First-principles data

Calculations on Cd3BeTe4 (P63mc) with r²SCAN+rVV10 yield a bulk modulus of 46 GPa. With r²SCAN, we obtain for Li3CaLuSiN4 (C2/m) an energy of formation of -1.20 eV/atom. With HSE06+TS (on r²SCAN+D4's structures), we obtain for LiBiO2(OH)2 (C2/m) (scheme: MBD-FI, parts: layers) (remark: unreliable with an alkali metal) an exfoliation energy in HSE06+TS of 67.2 meV/Å². Calculations on LaYS4 (P2_1) with HSE06 yield a calculated least direct gap of 1.71 eV and a calculated band gap with spin-orbit coupling of 1.05 eV.